Calculations on a Te substitutional on Sb (Te_Sb) in triclinic Sb₂S₆O₂₁ (space group P1̄) (2i site at (0.24, 0.08, 0.74), under the growth conditions most favorable for the defect) with r2SCAN+rVV10 with HSE06 band edges yield a formation energy with Fermi level in mid gap of 1.08 eV.
With r2SCAN+rVV10, we obtain for monoclinic C₁₆H₆Cu₂N₁₆ (space group P2₁/c) a magnetic moment of 0.00 μB per atom.
Calculations on an As substitutional on Al (As_Al) in w-aluminium nitride (at the allowed chemical potentials that minimize its formation energy) with r2SCAN with HSE06 band edges yield a formation energy with Fermi level at valence band top (charge +2) of -2.06 eV, a formation energy with Fermi level at valence band top (charge +1) of 1.40 eV, a formation energy with Fermi level at valence band top (charge 0) of 4.52 eV, a formation energy with Fermi level at valence band top (charge -1) of 9.16 eV, a formation energy with Fermi level at valence band top (charge -2) of 13.82 eV and a formation energy with Fermi level at valence band top (charge -3) of 19.48 eV.
With r2SCAN+rVV10 with HSE06 band edges, we obtain for SrSeO3 (space group P21/c) a p type limit above valence band of 0.89 eV and a n type limit below conduction band of 2.09 eV.
With DFT-HSE06, we obtain for a defect pair of a C substitutional on Si and a Zr substitutional on Si (C_Si–Zr_Si) in alpha-quartz silicon(IV) oxide (space group P3₂21) a net spin moment (charge +1) of 1 μB, a net spin moment (charge 0) of 0 μB and a net spin moment (charge -1) of 1 μB.
With DFT-HSE06, we obtain for a (010)-oriented surface of orthorhombic TlCrO₃ (thallium chromium oxide) (space group Pnma) (O-terminated, with Cr beneath, from the bulk band edges) an electron affinity of 5.26 eV.
With DFT-r2SCAN, we obtain for a (101̄)-oriented surface of Ruddlesden–Popper La₄Co₃O₁₀ (space group P2₁/c) (terminated by half a plane of Co, with O beneath) an outer atoms move out from slab middle (Co) of -0.27 Å.
With r2SCAN with HSE06 band edges, we obtain for C on N's site in beta-Si3N4 (space group P63/m) (site 2c at 1/3 2/3 0.25) a transition level above valence band (+1/0) of 0.94 eV, a transition level below conduction band (+1/0) of 4.83 eV, a transition level above valence band (0/-1) of 2.64 eV and a transition level below conduction band (0/-1) of 3.13 eV.
With r2SCAN with HSE06 band edges, we obtain for an O substitutional on N (O_N) in orthorhombic Ba₂VN₃ (barium vanadium nitride) (space group Cmce) (site (0, 0.1, 0.37), multiplicity 8, Wyckoff letter f) (remark: further charges may be stable) a unpaired electrons (charge +1) of 0.00 and a unpaired electrons (charge 0) of 1.
Calculations on the As vacancy (V_As) in rhombohedral ZnGaAsS (space group R3m) with DD-RSH-CAM (remark: further charges may be stable) yield a transition level above valence band (-1/-2) of 2.03 eV, a transition level below conduction band (-1/-2) of 0.16 eV, a transition level above valence band (-2/-3) of 2.10 eV and a transition level below conduction band (-2/-3) of 0.09 eV.
Calculations on a (101)-oriented surface of tetragonal K₂FeP₂O₇ (space group P4̄2₁m) (terminated by half a plane of O, with K, half a plane of O and PO beneath) with r2SCAN+U yield an outer atoms move out from slab middle (O) of -0.14 Å.
With DFT-HSE06, we obtain for an Al substitutional on Ge (Al_Ge) in monoclinic Zn₂Ge₂AsP₃ (space group C2) a transition level above valence band (0/-1) of 0.02 eV and a transition level below conduction band (0/-1) of 1.77 eV.
With r2SCAN+U+rVV10, we obtain for a (011̄2)-oriented surface of trigonal titanium(II) bromide (space group P3̄m1) (Br-terminated, with Ti beneath) a tensile surface stress averaged over directions of 0.2 N/m.
With r2SCAN with HSE06 band edges, we obtain for an Al substitutional on Be (Al_Be) in tetragonal BeCdGe₂P₄ (space group I4̄) (at the allowed chemical potentials that minimize its formation energy) (remark: further charges may be stable) a formation energy with Fermi level at valence band top (charge +1) of -0.83 eV.
Calculations on the (110) surface of Zn4B6O12S (space group I-43m) (ending in half a plane of B over 2 O) with DFT-r2SCAN yield an outer atoms move out from slab middle (B) of -0.24 Å.
With DFT-HSE06, we obtain for the (010) surface of Ba2ErCl7 (space group P21/c) (ending in Ba over Cl and Cl, from the bulk band edges) (remark: 4f levels left out) an ionization energy of 7.06 eV.
Calculations on the (010) surface of KAlH4P4O14 (space group P-1) (ending in half a plane of KH2 over O, from the bulk band edges) with DFT-HSE06 yield an electron affinity of -0.15 eV.
Calculations on a (110)-oriented surface of tetragonal Sr₂CaSbN (space group P4/mmm) (terminated by half a plane of Sr, with CaSbN beneath, from the bulk band edges) with r2SCAN+rVV10 (remark: The ionisation energy lies outside the usual range, so it may be wrong) yield an electron affinity of 1.14 eV.
Calculations on a (110)-oriented surface of monoclinic PdSe₂O₅ (space group C2/c) (SeO-terminated, with 2 O beneath) with r2SCAN+rVV10 yield a surface energy of 0.30 J/m².
Calculations on Zn on Sc's site in cubic Sc2O3 (space group Ia-3) (site 8a at 0 0 0) with DFT-HSE06 yield a transition level above valence band (+3/+2) of 0.74 eV and a transition level below conduction band (+3/+2) of 4.98 eV.
With DFT-r2SCAN, we obtain for a (111̄)-oriented surface of monoclinic Cu₂Ga₂Se₃S (space group C2) (Cu-terminated, with GaSe₂ beneath, from the bulk band edges) an electron affinity of 4.36 eV.
With r2SCAN+rVV10 with HSE06 band edges, we obtain for the Cu vacancy (V_Cu) in orthorhombic C₁₃H₁₁ClCuN₃ (space group Cmc2₁) (in equilibrium with the competing phases the host would decompose into) (remark: further charges may be stable) a formation energy with Fermi level at valence band top (charge -1) of 1.91 eV.
Calculations on Rb vacancy in Rb2SrThS4 (space group P2/m) (site 1a at 0 0 0, in the growth that favours it most) with r2SCAN+rVV10 with HSE06 band edges (remark: further charges may be stable) yield a formation energy with Fermi level in mid gap of 0.33 eV.
With r2SCAN+rVV10 with HSE06 band edges, we obtain for a Ba substitutional on K (Ba_K) in cubic caesium potassium antimonide (at the allowed chemical potentials that minimize its formation energy) a formation energy with Fermi level at valence band top (charge +1) of -0.79 eV and a formation energy with Fermi level at valence band top (charge 0) of 0.96 eV.